DFT results

r²SCAN+rVV10 predicts that Bi₄AlSr₄ (P4₂/nmc) has an electrons per atom (filled shells, Al 3p) of 2.1, an electrons per atom (filled shells, Bi 6s) of 1.8, a band centre from the Fermi level (filled shells, Bi 6s) of -10.08 eV, an electrons per atom (filled shells, Bi 6p) of 4.4 and a band centre from the Fermi level (filled shells, Bi 6p) of -1.26 eV.
r²SCAN shifted to the HSE06 gap predicts that MoO(P2O7) (P21/c) has an onset of direct absorption at 1 per μm of 3.14 eV, a computed onset above band gap of 0.00 eV, an onset of direct absorption at 10 per μm of 3.18 eV, a direct absorption at 589 nm of 0.00 per μm and an efficiency of an ideal solar cell 0.5 μm thick by direct absorption of 3.1 %.
DFT-r2SCAN predicts that Th3Au4 (R-3) has a colour CIELAB (L*) of 82, a colour CIELAB (a*) of -1, a colour CIELAB (b*) of 10 and a colour CIELAB (C*) of 10.
DFT-r2SCAN predicts that Rb₂SbF₅ (Cmcm) has an electron density of states mass of 1.8 m_e, an effective density of conduction states at 300 K of 6e+19 per cm³, a distance to the next conduction band of 0.24 eV, a hole mass of 12 m_e, a hole density of states mass of 12 m_e and an effective density of valence states at 300 K of 1e+21 per cm³.
DFT-r2SCAN predicts that Al₁₃Mg₇ (P3̄m1) has a reflectance (450 nm) of 85 %, a reflectance (550 nm) of 85 %, a reflectance (633 nm) of 85 % and a reflectance (650 nm) of 85 %.
DFT-HSE06 predicts that In₂BiSrO₆ (R3) has a computed least direct gap of 1.31 eV and a computed band gap with spin-orbit coupling of 0.95 eV.
r²SCAN+rVV10 gives Ba2AuInTe5 (Cmc21) a mean Bader charge (Ba) of 1.40 e, a mean Bader charge (Au) of -0.30 e, a mean Bader charge (In) of 0.78 e and a mean Bader charge (Te) of -0.66 e.
r²SCAN + spin-orbit coupling predicts that In₂CaAs₂O₇ (R32) has a r2SCAN gap with the coupling of 3.24 eV.
r²SCAN+rVV10 predicts that CuTeSe₂ (Cm) has a volume of 25.2 Å³ per atom.
DFT-r2SCAN predicts that Al₃Au₄Sc (R3̄m) has a mean Bader basin volume (Sc) of 10.9 Å³, a mean Bader basin volume (Au) of 25.6 Å³ and a mean Bader basin volume (Al) of 7.7 Å³.
DFT-r2SCAN predicts that Gd3Mg3CuAl2 (P-62m) has a quadrupole coupling size (Mg) of 0.511 MHz, a highest NQR line (Mg) of 0.138 MHz, a field gradient Vzz (Cu) of -0.36 ×10²¹ V/m², a field gradient's asymmetry (Cu) of 0.77, a quadrupole coupling size (Cu) of 1.92 MHz and a highest NQR line (Cu) of 1.05 MHz.
DFT-r2SCAN gives SnMgCa (P2₁/m) a mean electron mass of 0.22 electron masses.
r²SCAN+rVV10 predicts that K3Ce3HfS8 (R-3m) has an electrons per atom (filled shells, K 3p) of 6.0, a band centre from the valence band top (filled shells, K 3p) of -14.45 eV, an electrons per atom (filled shells, Ce 5d) of 1.7, an electrons per atom (filled shells, Ce 4f) of 1.2, a band centre from the valence band top (filled shells, Ce 4f) of -0.32 eV and an electrons per atom (filled shells, Hf 5d) of 2.5.
DFT-r2SCAN gives Ag₂Nb₂P₆O₂₁ (P6₃/m) an electron mass (in the ab plane) of 2.1 m_e and an electron mass (along c) of 3.4 m_e.
r²SCAN + spin-orbit coupling gives suolunite (Ca₂Si₂O₅(OH)₂·H₂O) a valence spin splitting of 0.00 meV and a conduction spin splitting of 0.00 meV.
DFT-r2SCAN predicts that Pd₄MgSrSb₂ (R3̄m) has a states at the Fermi level per eV per atom of its element (Sr 4d) of 0.29, a states at the Fermi level per eV per atom of its element (Pd 4d) of 0.30, a states at the Fermi level per eV per atom of its element (Sb 5s) of 0.048 and a states at the Fermi level per eV per atom of its element (Sb 5p) of 0.62.
DFT-r2SCAN gives AlRhNiMn (F4̄3m) an energy of formation of -0.68 eV per atom.
DFT-r2SCAN gives Sr2Cu4GeP3 (P-4m2) a mean Bader charge (Sr) of 1.39 e, a mean Bader charge (Cu) of 0.08 e, a mean Bader charge (Ge) of -0.14 e and a mean Bader charge (P) of -0.99 e.
DFT-r2SCAN predicts that VTiGeC (P6̄m2) has a net moment of 0.00 μB per atom.
r²SCAN+rVV10 gives AlPTe₄ (P4̄2c) a gap slope with pressure of -280 meV/GPa, a computed gap slope with log volume of 5.09 eV, a computed least direct gap slope with log volume of 5.09 eV and a hydrostatic bulk modulus of 18.2 GPa.
DFT-r2SCAN gives GaRuSc (P6̄2m) a mean interband ε2 from 800 to 2500 nm of 24.
DFT-HSE06 gives CrRbCs₂H₆ (Fm3̄m) a computed least direct gap of 4.77 eV.
DFT-r2SCAN predicts that La5ZnSi2 (I4/mcm) has an elastic constant (C11) of 86.4 GPa, an elastic constant (C12) of 35.1 GPa, an elastic constant (C13) of 32.4 GPa, an elastic constant (C33) of 44.9 GPa, an elastic constant (C44) of 21.4 GPa and an elastic constant (C66) of 22.9 GPa.
DFT-r2SCAN predicts that NbCa₅N₅ (Cm) has a mean Bader basin volume (Ca) of 13.5 Å³, a mean Bader basin volume (Nb) of 12.6 Å³ and a mean Bader basin volume (N) of 19.9 Å³.
DFT-r2SCAN gives Ir₃La₆Te (P2₁/m) a nearest neighbours (La–Ir) of 2.78 Å and a nearest neighbours (La–Te) of 3.37 Å.
r²SCAN+rVV10 predicts that C2P4O4S4F4 (P2/c) has a distance to the next valence band of 0.01 eV.
r²SCAN+rVV10 predicts that SnBiAs2 (R3m) has an absorption of a small sphere in water (400 to 700 nm) of 9.2 μm²/μm³ and an absorption of a small sphere in water (700 to 1350 nm) of 4.7 μm²/μm³.
r²SCAN+rVV10 predicts that MnV2Se4S2 (R3m) has a volume of 19.8 Å³ per atom.
DFT-r2SCAN predicts that ZnAg₂Mg₂Sc₅ (P4/mbm) has a colour CIELAB (L*) of 80, a colour CIELAB (a*) of -1, a colour CIELAB (b*) of 4 and a colour CIELAB (C*) of 4.
DFT-r2SCAN predicts that Rh₃ScB₄ (P6₃/m) has a reflectance (450 nm) of 51 %, a reflectance (550 nm) of 53 %, a reflectance (633 nm) of 57 % and a reflectance (650 nm) of 58 %.
DFT-r2SCAN predicts that OsPr₃O₇ (Cmcm) has a hole mass (along b) of 8.5 m_e, a hole mass (along a) of 19 m_e and a hole mass (along c) of 49 m_e.
r²SCAN+rVV10 predicts that ordered RaSe₀.₂₅S₀.₇₅ (Cmmm) has an electron density of states mass of 1.1 m_e, an effective density of conduction states at 300 K of 2.7e+19 per cm³, a distance to the next conduction band of 0.00 eV, a hole mass of 1.1 m_e, a hole density of states mass of 3.6 m_e and an effective density of valence states at 300 K of 1.7e+20 per cm³.